Simulation summary

Crystal  Symmetry  Case  Functional  Remark  Result
Ga2NP  Pmn21  (100) slab, 3.5 Å film  MACE-MPA-0 (machine-learned potential)  -  surface energy 0.37 J/m2
TiSn2SSe5  Cm  sheet, 1 layer  PBE+D3(BJ)  doubtful  work function 5.59 eV
Rb3Cr2Cl9  P63/mmc  Ta substituting for Cr, 1 in 4  r²SCAN  -  lattice constant a 7.059 Å; lattice constant c 17.97 Å; mean distance from the doped site to its 6 nearest neighbours 2.441 Å; change in volume per atom 2.050 %
BaSi6N8O  Imm2  neutral Si vacancy (next to 4 N), 32-atom cell, from the pure elements  r²SCAN  -  formation energy 11.65 eV